| Compound | Symmetry | Case | Functional | Result | experimental value |
|---|---|---|---|---|---|
| K12Fe24O41 | P2/m | - | r2SCAN+U | volume 13 Å³ per atom | - |
| K4NbS2F3 | R3m | - | HSE06+D3 | theoretical band gap 1.3 eV | - |
| CsFeO2 | Ima2 | transition: Néel | r2SCAN+U fit to orders, Monte Carlo | Néel temperature by the fit to orders 864 K | - |
| BaO6Os2 | I4122 | - | r²SCAN | energy of formation -1.6 eV per atom | - |
| Cs6PdRbTe2 | P1 | - | GGA-PBE | energy of formation -0.6 eV per atom | - |
| CsInSn2Te6 | P1 | - | r2SCAN+rVV10 | density 5.28 g/cm³; energy above competing phases 8 meV/atom; cohesive energy 3.02 eV/atom | - |
| Ba2HgTl3 | P3m1 | - | r²SCAN | net moment 0.0 μB per atom | - |
| Hg3Re2O8S2 | Cmce | - | HSE | theoretical band gap 5.0 eV | - |
| Li3NbS4 | I-42m | - | r²SCAN | density 2.31 g/cm³; energy above competing phases 18 meV/atom; cohesive energy 4.21 eV/atom | Li3NbS4 (rock salt): density = 2.92 g/cm³ (powder, mechanochemically prepared, may contain amorphous phase, gas pycnometry) |
| MnF4 | Pmmn | - | r2SCAN+U | net moment 0.0 μB per atom | - |
| H5KV2 | C2/m | - | a test of r2SCAN's magnetic order (no splitting calculated) | mean altermagnetic splitting in HSE06 0.000 eV | - |
| C4LaNi2Sc | C2/m | - | r²SCAN | bulk modulus 160 GPa | - |